Calculated properties

Ga3Al2N2P3 in I-4m2 by MACE-MPA-0 (machine-learned potential) => formation energy -0.50 eV/atom
HfZr2S2Te4 in Cm by optPBE-vdW => formation energy -1.16 eV/atom
magnesium tungsten nitride Mg3WN3 in No. 63 by HSE06 (remark: doubtful: it includes the strain energy of another functional's geometry) => formation energy -0.62 eV/atom
intermetallic TiCrIrZn in No. 216 by HSE06 (remark: doubtful: it includes the strain energy of another functional's geometry) => formation energy -0.57 eV/atom
intermetallic TiPd4 in No. 87 by PBEsol => formation energy -0.49 eV/atom
Al2SnSi3O11 in No. 1 by rev-vdW-DF2 => formation energy -2.71 eV/atom
WSiO4 in No. 109 by HSE06 (remark: doubtful: it includes the strain energy of another functional's geometry) => formation energy -2.15 eV/atom
BaCaCoN2 in C2/m by LDA (remark: doubtful: it includes the strain energy of another functional's geometry) => formation energy -1.01 eV/atom
CuAgSb2S4 in No. 31 by r2SCAN => formation energy -0.28 eV/atom
zirconium titanium germanide Zr2TiGe2 in No. 127 by r2SCAN+SOC => formation energy -0.85 eV/atom
MgCu2In in Fm-3m by PBEsol => formation energy -0.08 eV/atom
indium gallium arsenide InGaAs2 in No. 115 by r2SCAN+D3(BJ)-ATM => formation energy -0.39 eV/atom
CsAcSSe in R3m by r2SCAN => formation energy -2.12 eV/atom
AuAg6In2 in C2/m by r2SCAN+SOC => formation energy -0.08 eV/atom
Sc2GeTe4 in No. 119 by r2SCAN => formation energy -0.94 eV/atom
manganese chromium cobalt germanide MnCr2Co6Ge3 in No. 12 by PET-OMat-S (machine-learned potential) => formation energy -0.10 eV/atom
hafnium titanium nitride HfTi5N5 in No. 12 by PBEsol => formation energy -1.80 eV/atom
niobium molybdenum chromium carbide Nb3Mo2CrC6 in No. 12 by PET-OMat-S (machine-learned potential) => formation energy -0.03 eV/atom
AuAsTe in No. 12 by HSE06 (remark: doubtful: it includes the strain energy of another functional's geometry) => formation energy 0.02 eV/atom
lanthanum indium germanide La2InGe in No. 38 by PBEsol => formation energy -0.67 eV/atom
intermetallic FeCo4Ni in No. 156 by r2SCAN (remark: doubtful: the cell's symmetry or starting geometry may have kept it from a lower structure) => formation energy 0.01 eV/atom
iron germanide Fe9Ge in No. 12 by PBEsol => formation energy -0.06 eV/atom
intermetallic La3AgAu in No. 63 by HSE06 => formation energy -0.42 eV/atom
cobalt tungsten silicide Co2WSi2 in No. 139 by LDA (remark: doubtful: it includes the strain energy of another functional's geometry) => formation energy -0.26 eV/atom